Within r2SCAN+rVV10, AgS2IO8 in C2/m is found to have a volume of 13.8 Å3/atom.
Y2NiSn4 in Amm2 was studied in r2SCAN, where its volume equals 23.9 Å3/atom.